Simulation summary

DFT-r2SCAN gives a N3≡Ga• dangling bond near the SiO2/GaN polar-face interfaces (0.7 Å into the GaN from interface 1, the Ga face, (0001), of GaN against SiO2, total charge 0, reaction: Ga• + H2O → Ga-OH + H) (remark: one path at one site in one model; the released atom ends up bonded, not free; may include a change elsewhere in the stack; not checked against measurements) an E_TS − E_IS of 1.56 eV. PBEsol ΔSCF on r2SCAN+rVV10 geometries predicts that a C atom (bonded to H, 2 C and Sc; one of 15 alike) of gaseous tris(cyclopentadienyl)scandium (ScCp3) (single molecule in vacuum) (remark: its lab check passed, but lacked some of these elements) has a C 1s binding energy (referenced to the vacuum level, calibrated to one measured line) of 289.69 eV and a XPS chemical shift of C 1s vs. C bonded to 4 H in CH4(g) of -1.15 eV. scalar-relativistic ωB97M-V gives a neutral H atom interacting with a neutral W atom in vacuum (lowest state found, E(AB) − E(A) − E(B)) (remark: not checked against measurements) a pair interaction energy at an interatomic distance of 0.07 Å of 8086.5 eV, a pair interaction energy at an interatomic distance of 0.1 Å of 4608.1 eV, a pair interaction energy at an interatomic distance of 0.125 Å of 3158.5 eV, a pair interaction energy at an interatomic distance of 0.15 Å of 2266.2 eV, a pair interaction energy at an interatomic distance of 0.2 Å of 1262.3 eV and a pair interaction energy at an interatomic distance of 0.25 Å of 764.4 eV. HSE06 (partly with r2SCAN force constants) + T-matrix and Boltzmann transport predicts that interstitial Cu in BN in F-43m (charge -1, no free-carrier scattering, 1e20 defects/cm³) (remark: the same calculation in r2SCAN missed its lab check on dopants that give free carriers; the defect's scattering is probably a little low; from a small supercell, whose images affect the defect strongly) has a lattice contribution to the thermal conductivity at 200 K of 401 W/(m K), a lattice contribution to the thermal conductivity at 400 K of 233 W/(m K) and a lattice contribution to the thermal conductivity at 600 K of 209 W/(m K). ωB97M-V//ωB97X-D3(BJ) gives the gas-phase dissociative electron attachment e⁻ + N2O → NO⁻ + N (parent molecule: nitrous oxide) (remark: not checked against measurements) a thermochemical threshold at 0 K of 4.77 eV. DFT-HSE06 gives Y on Hf's site in a stack of monoclinic HfO2(001) between Ti3AlC(001) electrodes (interface 1, 2.9 Å from the electrode's outermost plane, site with 6 O neighbours, 7.5×10¹³ per cm²) (remark: one site in one model; run without spin; a hybrid's energy for a metal is a doubtful reference; not checked against measurements) a formation energy at the electrode's Fermi level (against hcp Y and hcp Hf) of -1.39 eV. transition-state theory on r2SCAN+rVV10 predicts that the reaction Si-O + HCl → Si-Cl + H-O of one molecule with one Si-O bond in amorphous carbon-doped silicon oxide (SiCOH) with a methyl/Si molar ratio of one third (represented by Si30C10O55H30) (one site chosen for a low-lying TS, d(Si–O) = 1.62 Å, ∠Si–O–Si = 122°, 4 O on the attacked Si, 2 Si on the leaving O) (remark: not checked against measurements; the glass is a bond-switching model; may be several orders of magnitude too high; no tunnelling or back reaction) has a base-10 logarithm of the unimolecular rate constant in s⁻¹ for reaction of the pre-reactive complex at 25 °C of -7.7 and a decadic logarithm of the rate in s⁻¹, normalised per bond, with the dissolved molecules in equilibrium with 1 bar of gas at 25 °C of -8.2. r2SCAN+rVV10 predicts that an inhibitor layer of 3-hexyne (bound by hexyne → C6H9* + ½ H2) on bare Pt(111) (1.67 nm² cell, 0.6 molecules per nm²) has a Φ of 5.06 eV. harmonic transition-state theory on optB88-vdW//rev-vdW-DF2 predicts that the surface reaction Mo(CH2CHCH2)(ads) + H(ads) → Mo(ads) + CH3CHCH2(ads) on Mo(111) (remark: the same calculation in rev-vdW-DF2 missed its lab check on barriers; the saddle is only one stage's, and another may be higher; DFT didn't follow the whole path; the saddle is mainly another motion than the bond's breaking) has a log₁₀(k_1/s⁻¹), forward step, per site with θ = 1 for each adsorbed reactant, T = 200 °C of 0.0, a log₁₀(k_1/s⁻¹), forward step, per site with θ = 1 for each adsorbed reactant, T = 300 °C of 2.4, a log₁₀(k_1/s⁻¹), forward step, per site with θ = 1 for each adsorbed reactant, T = 400 °C of 4.1 and a log₁₀(k_−1/s⁻¹), reverse step, per site with θ = 1 for each reacting adsorbate, T = 300 °C of 7.8. CCSD(T)//PBE0-D3(BJ) predicts that the gas-phase reaction Ir(hfac)(CO)2 → Ir(CF3)(CO)2 + CF3C(O)CHCO (hfac: hexafluoroacetylacetonate) (remark: the same calculation in ωB97M-V missed its lab check on main-group barriers; the saddle lies below the separated products; a bond opens before this saddle, over an unknown barrier) has a transition-state enthalpy relative to reactants at 298 K, one step of 255.9 kJ/mol. rev-vdW-DF2 gives the reaction CH3NHCH* → CH3NHC* + H* on Cu(111) (remark: not checked against measurements) a reaction energy at infinite separation of the adsorbed species of 0.09 eV. r2SCAN-D4//ωB97X-D3(BJ) gives gaseous SeH(tBu) (name: (tert-butyl)hydridoselenium) (remark: not checked against measurements; the ion is at best metastable) an adiabatic EA (anion relaxes to weakly associated fragments) of 0.08 eV and a vertical electron detachment energy of the weakly bound anionic fragment complex of 2.09 eV. r2SCAN+rVV10 predicts that the band of the bend of OH bonded to two Hf (the 2nd highest in wavenumber of 5 such; 2 modes per cell) on amorphous HfO2 with 6.7 OH per nm² (1.2 nm² cell) (remark: not checked against measurements; one small patch, and a learned potential made the glass) has an infrared band strength per cell for out-of-plane polarisation of 15 km/mol. LAK on r2SCAN geometries predicts that an O atom (bonded to 4 In; 2.78 Å from the defect) (the higher in coupling of 2 such) at interstitial H (charge -1; as H on metal; nearest metals In at 1.8 Å, In at 2.3 Å, In at 2.5 Å, In at 2.5 Å and In at 3.2 Å) in non-crystalline In2O3 (remark: such values missed their lab check; a learned potential made the glass; usually not the lowest form at this charge) has a ¹⁷O quadrupole coupling constant (C_Q) of 3.86 MHz. DFT-r2SCAN gives the boundary of a (10-15) twin in WC (structure type WC) (remark: not checked against measurements) a bulk work of separation W_sep for the same planes as the GB of 10.15 J m-2. r2SCAN+rVV10 predicts that wurtzite AlN with Ga on 8.33% of the cation sites and Y on 8.33% of the cation sites (stress-free, one quasi-random Al40Ga4Y4N48 cell) has a mean Born effective charge of nitrogen at right angles to the c axis of -2.62 e and a Z*_33(N), mean, with axis 3 along c of -2.75 e. DD-RSH-CAM predicts that F at an interstitial site in rhombohedral bismuth telluride (remark: a lower state may be missing; this method missed its lab check) has a highest stable charge state of 1 e and a lowest stable charge state of -1 e. harmonic transition-state theory on r2SCAN+rVV10//rev-vdW-DF2 predicts that Rh(CH2CHCCH2)(a) → Rh(a) + CH2CHCCH2(a) on the (111) face of rhodium (remark: the same calculation in rev-vdW-DF2 missed its lab check on barriers; the saddle has no imaginary mode on a rigid slab; the slab's lower magnetic state isn't used) has a log10(k_f/s⁻¹) at 200 °C of 9.0, a log10(k_f/s⁻¹) at 300 °C of 9.6, a log10(k_f/s⁻¹) at 400 °C of 10.1 and a log₁₀(k_−1/s⁻¹), reverse step, per site with θ = 1 for each reacting adsorbate, T = 300 °C of 11.8. DFT-r2SCAN predicts that an Al vacancy paired with an Y-on-Al substitution in aluminum nitride (AlN) (overall spin moment 1 μB when the defect charge is -2, 0 μB when it is -3, metastable arrangement when it is -3) (remark: such values missed their lab check) has a FWHM at 0 K of the luminescence from electron capture by a centre of charge -2 of 0.48 eV and an emission FWHM at 0 K for hole capture in charge state -3 of 0.40 eV. ωB97X-D3(BJ) gives Ir(acac) + H2O → IrH(acac)(OH) (oxidative addition, gas phase) (acac: acetylacetonate) an activation entropy ΔS‡ at 298 K and 1 bar for the singlet pathway from isolated reactants of -143.3 J/(mol K) and a ΔZPVE from the separated reactants to the singlet TS of -2.2 kJ/mol. HSE06 on r2SCAN geometries predicts that an In atom (bonded to 5 O; 3.35 Å from the defect) at an O vacancy holding one H (charge -1; as H on metal; the missing O was bonded to 1 In and 3 Ga; nearest metals Ga at 1.5 Å, Ga at 2.1 Å, Ga at 2.1 Å, In at 2.3 Å and In at 3.5 Å) in non-crystalline In-Ga oxide of metal composition In:Ga = 1:5 (remark: such values missed their lab check, which had only other elements; a learned potential made the glass; metals trap two of the electrons, and in HSE06 such forms are almost never as stable as charge +1) has a ¹¹⁵In quadrupole coupling C_Q (eQV_zz/h) of 282 MHz. rev-vdW-DF2 on r2SCAN+rVV10 geometries gives one Nb atom on free-standing monolayer 1H-WS2 with two neighbouring empty S columns (remark: not checked against measurements; leaving the opening costs more) a permeation barrier across the sheet, referenced to the landing site of 2.71 eV. ωB97M-V//ωB97X-D3(BJ) predicts that gaseous AsH2(OMe) (name: methoxyarsine) (remark: not checked against measurements; the ion is at best metastable) has an adiabatic electron affinity (EA_a) of -0.40 eV and a VDE of the anion of 0.68 eV. ωB97M(2)//PBE0-D3(BJ) predicts that gaseous PtF6 (remark: spin-orbit coupling is treated only roughly) has an energy of the broken-symmetry singlet relative to the triplet of 17.2 kJ/mol.